Calculated properties

single Sb atom adsorbed at the B step edge (triangular microfacet) of Cu(111) by GGA-PBEsol (remark: the same calculation in r2SCAN+rVV10 missed its lab check on barriers) -> hopping barrier on the upper terrace 0.036 eV, hopping barrier along the step's foot 0.376 eV, barrier for descending the step by a hop, from its upper edge 0.706 eV, Ehrlich-Schwoebel barrier by a hop (descent saddle less terrace saddle) 0.613 eV, barrier for descending the step by exchange, from its upper edge 0.024 eV, Ehrlich-Schwoebel barrier by exchange (descent saddle less terrace saddle) -0.070 eV
thermal-mode ALD of NiAl, step 1 Ni(CH$_2$CHCH$_2$)$_2$, step 2 Al(CH$_3$)$_2$Cl, step 3 H$_2$, on the Al-terminated NiAl(100) growth surface, doses: 10 Pa for 2 s then 100 Pa for 10 s then 100 Pa for 10 s, with 5 s purges by a mean-field microkinetic model on RPBE//rev-vdW-DF2 (worse than guessing on published processes) (remark: this model missed its lab check; growth from the precursor alone may be false; the model has no sink for the precursor's carbon, so any that stays limits growth; no growth of NiAl, with solid C favoured; that may be false, as this functional puts deposition too far uphill) -> net Al growth per cycle (200 °C) 0.0074 atoms/nm², net Ni growth per cycle (200 °C) 0.00 atoms/nm²